crystal  case  theory  remark  density of atomic contacts across the interface between film-side Ti and electrode-side Ni [per nm²]  minimum d(Ti–Ni) across the interface (film Ti, electrode Ni) [Å]  average Ti–Ni contact length (Ti in the film, Ni in the electrode) [Å]
short-circuited Ni(001)/PbZr₀.₅Ti₀.₅O₃(001)/Ni(001) capacitor with a tetragonal P4mm film  16 cation planes thick, ending in (Zr,Ti)O2 below and PbO above, ordered alloy, fcc Ni strained to fit the film, single domain, polarized toward the top interface, at the interface that the polarization points away from  r²SCAN+rVV10  not checked against measurements  12.6  2.91  2.93